According to r2SCAN+rVV10 shifted to the HSE06 gap, monoclinic C8H10O8 (space group P2_1/c) has a long-wavelength index of refraction of 1.77, an electronic part of the relative permittivity (ε_el) of 3.12, a real refractive index (589 nm) of 1.85, a birefringence Δn at long wavelengths of 0.449, a birefringence Δn at 589 nm of 0.589 and a reciprocal dispersive power of 8.4.